| Crystal | Case | Functional | Remark | Electron barrier change ΔΦn upon polarization switching (away from the electrode minus toward it) [eV] |
|---|---|---|---|---|
| short-circuited thin-film capacitor of (001)-oriented P4mm PbTiO3 contacted by the RuO2 planes of two SrRuO3(001) electrodes | tFE = 17 cation layers, PbO-terminated, film strain εxx = εyy = -2%, cubic perovskite SrRuO3 strained to the FE lattice, sharp interfaces, single domain | PBEsol on r2SCAN+rVV10 geometries | the same calculation in r2SCAN+rVV10 missed its lab check; sensitive to spin; carriers spilled into the film in r2SCAN+rVV10, so barriers and fields reflect a pinned band edge, not the interface; includes any change in the interface's bonding | 1.54 |